Calculated properties

r2SCAN, for the best-conducting or the mean polarisation gives K2MoAs2 [R-3, No. 148] (remark: above a zero of ε1 at 0.99 eV that is too damped to count) an energy of the lowest plasmon for the best-conducting or the mean polarisation of 5.17 eV.
DFT (r2SCAN) gives ScAg3Hg2O2 [P-3m1, No. 164] a volume of 16.8 Å³ per atom.